First-principles data

tetragonal Y2RuIr in P4/mmm | r2SCAN meta-GGA | states at Fermi level with spin-orbit coupling 0.44 per eV per atom | cohesive energy with spin-orbit coupling 5.76 eV/atom